Simulation summary

## CdTlPSe [R3m]
DFT-PBEsol results
c44: 16.63 GPa
ν_H: 0.332
v_L (polycrystal): 3.535 km s⁻¹
aggregate shear-wave velocity V_S: 1.772 km s⁻¹
Debye temperature derived from elastic moduli: 195.6 K

## TaIrCo4 [F-43m]
DFT-r2SCAN results
E_f: -0.22 eV per atom